DFT results

| Crystal | Symmetry | System | Theory | Average DOS within approximately ±0.4 eV of the Fermi level [states/eV per atom] |
|---|---|---|---|---|
| Pt₄Th₃ | R3̄, no. 148 | neutral platinum monovacancy (site 3 of 3), periodic cell with 28 atoms | PBEsol | 0.712 |
| Sr2Pd4P3Sb | P-4m2 | Pb substituting for Sb, 1 in 4 | HISS | 0.378 |
| TiNb₂Ta₃C₆ | P1, no. 1 | neutral carbon self-interstitial, periodic cell with 24 atoms | r2SCAN | 0.302 |
| Ir₂MoMg | P4/mmm, no. 123 | platinum atom occupying an iridium lattice site, on 1 of 16 sublattice sites | vdW-DF | 0.561 |